Calculated properties

With HSE06, we obtain for a Sn atom occupying a Hf lattice site in monoclinic hafnium oxide (most stable geometry for each charge state) (remark: not checked against measurements) a charge-state transition level (2-/0) referenced to the VBM of 4.54 eV, a ∂(ε(0/-2) − E_VBM)/∂P of 47 meV/GPa and a linear pressure coefficient of E_CBM − ε(0/-2) of -46 meV/GPa.